* ScBi3O6 (P21/c), Pb substituting for Bi (6-fold site), 1 in 12: HSE unit-cell edge length a 5.664 Å, lattice constant b 6.198 Å, unit cell dimension c 9.967 Å, average distance from the impurity site to the 6 nearest atoms 2.380 Å, volumetric strain based on volume per atom -0.210 %
* MnAgIn2Se4 (I-42m): GGA-PBEsol unit-cell edge length a 6.085 Å, unit cell dimension c 11.70 Å, volumetric mass density 5.428 g/cm^3, nearest-neighbor distance averaged over all atoms 2.532 Å, average nearest-neighbor distance around Se (CN = 4) 2.604 Å
* PdTiSi (Pnma, orthorhombic), platinum atom occupying a palladium lattice site (Pt$_\text{Pd}$), site fraction 1/8: r²SCAN unit-cell edge length a 6.338 Å, lattice constant b 3.770 Å, unit cell dimension c 7.382 Å, average distance from the impurity site to the 12 nearest atoms 2.748 Å, volumetric strain based on volume per atom 0.013 %
* In$_2$NiCa (Cmcm, orthorhombic): r²SCAN unit-cell edge length a 4.310 Å, lattice constant b 10.48 Å, unit cell dimension c 7.551 Å, volumetric mass density 6.396 g/cm^3, nearest-neighbor distance averaged over all atoms 2.724 Å, minimum atomic pair distance r$_{min}$ 2.660 Å
* thortveitite-type In$_2$Ge$_2$O$_7$, calcium atom occupying an indium lattice site (Ca$_\text{In}$), site fraction 1/6: r²SCAN unit-cell edge length a 6.659 Å, lattice constant b 8.965 Å, unit cell dimension c 4.948 Å, average distance from the impurity site to the 6 nearest atoms 2.379 Å, volumetric strain based on volume per atom 1.137 %
* ordered GaP$_{0.125}$As$_{0.875}$ (P2, monoclinic): r²SCAN unit-cell edge length a 7.974 Å, lattice constant b 5.639 Å, unit cell dimension c 8.915 Å
* MoWSeTe$_3$ (Pmn2$_1$, orthorhombic): r2SCAN+rVV10 unit-cell edge length a 3.477 Å, lattice constant b 6.026 Å, unit cell dimension c 14.02 Å, volumetric mass density 8.387 g/cm^3, nearest-neighbor distance averaged over all atoms 2.629 Å, average layer spacing d$_{avg}$ 7.008 Å
* Mo$_3$WTaN$_5$ (P3m1, trigonal): r²SCAN unit-cell edge length a 2.882 Å, unit cell dimension c 14.26 Å
* Ga$_2$Te$_5$ (I4/m, tetragonal), tantalum atom occupying a tellurium lattice site (Ta$_\text{Te}$) (3-fold site), site fraction 1/20: r²SCAN unit-cell edge length a 8.078 Å, unit cell dimension c 6.808 Å, average distance from the impurity site to the 2 nearest atoms 2.671 Å, volumetric strain based on volume per atom -3.200 %
* MgZnGa6 (P4/mmm): r²SCAN unit-cell edge length a 4.117 Å, unit cell dimension c 8.200 Å
* SnZnPSb (Cc, monoclinic), selenium atom occupying a phosphorus lattice site (Se$_\text{P}$), site fraction 1/8: r²SCAN unit-cell edge length a 8.499 Å, lattice constant b 8.515 Å, unit cell dimension c 7.381 Å, average distance from the impurity site to the 4 nearest atoms 2.648 Å, volumetric strain based on volume per atom 1.766 %
* Heusler Co$_2$FeGe: r²SCAN unit-cell edge length a 5.704 Å; vs observed: a = 5.738 Å (298 K)
* Rh$_3$RuHf$_4$ (I4/mmm, tetragonal): r²SCAN unit-cell edge length a 4.531 Å, unit cell dimension c 13.35 Å, volumetric mass density 13.62 g/cm^3, nearest-neighbor distance averaged over all atoms 2.786 Å, minimum atomic pair distance r$_{min}$ 2.777 Å
* Ga$_5$In$_3$As$_7$Sb (P1, triclinic), lead atom occupying a gallium lattice site (Pb$_\text{Ga}$) (site 2 of 5), site fraction 1/10: r²SCAN unit-cell edge length a 4.208 Å, lattice constant b 9.381 Å, unit cell dimension c 11.14 Å, average distance from the impurity site to the 4 nearest atoms 2.775 Å, volumetric strain based on volume per atom 2.756 %
* Pd$_3$Pt$_3$Mo, (0001)-oriented film, thickness ≈ 9 Å, indices referred to the ordered cell: GGA-PBEsol unit-cell edge length a 7.295 Å, nearest-neighbor distance averaged over all atoms 2.678 Å, geometric thickness (center to center of the outermost atoms) 6.839 Å
* Y2CN2O2 (P-3m1), As substituting for N, 1 in 18: r²SCAN unit-cell edge length a 3.728 Å, unit cell dimension c 8.263 Å, avg. dopant–NN distance 1.700 Å, volumetric strain based on volume per atom 2.124 %
* ferroelectric LiNbO3 (R3c), Cu substituting for Li, 1 in 8: r²SCAN unit-cell edge length a 5.151 Å, unit cell dimension c 13.92 Å, volumetric strain based on volume per atom 0.800 %
* Sc5HfCu4 (P4/mmm), Zr substituting for Hf, 1 in 4: r²SCAN unit-cell edge length a 3.217 Å, unit cell dimension c 17.63 Å, average distance from the impurity site to the 12 nearest atoms 3.216 Å, volumetric strain based on volume per atom 0.163 %
* YSb4Te7 (P-3m1): rVV10 unit-cell edge length a 4.461 Å, unit cell dimension c 23.88 Å
* Pt3Al (P4/mbm), In substituting for Al, 1 in 8: GGA-PBEsol unit-cell edge length a 5.491 Å, unit cell dimension c 7.813 Å, volumetric strain based on volume per atom 1.115 %
* K2NiF4-type Ca2SiO4 (I4/mmm), Bi substituting for Ca, 1 in 18: r²SCAN unit-cell edge length a 3.580 Å, unit cell dimension c 11.70 Å, average distance from the impurity site to the 9 nearest atoms 2.607 Å, volumetric strain based on volume per atom 1.284 %
* Ni$_3$TiSi$_8$ (R$\bar{3}$m, rhombohedral), germanium atom occupying a silicon lattice site (Ge$_\text{Si}$) (site 1 of 4), doped with 4.17% germanium: r²SCAN unit-cell edge length a 3.730 Å, unit cell dimension c 41.63 Å, average distance from the impurity site to the 10 nearest atoms 2.568 Å, volumetric strain based on volume per atom 0.920 %
* SrHfO3 (Cmcm), Y substituting for Sr (8-fold site), 1 in 8: r²SCAN unit-cell edge length a 8.080 Å, lattice constant b 8.174 Å, unit cell dimension c 8.228 Å, average distance from the impurity site to the 8 nearest atoms 2.591 Å, volumetric strain based on volume per atom -0.702 %
* Sn$_3$Ge$_2$SiN$_8$ (R3m, rhombohedral), carbon atom occupying a nitrogen lattice site (C$_\text{N}$) (site 1 of 4), site fraction 1/32: r²SCAN unit-cell edge length a 6.057 Å, unit cell dimension c 14.88 Å, avg. dopant–NN distance 1.855 Å, volumetric strain based on volume per atom 0.504 %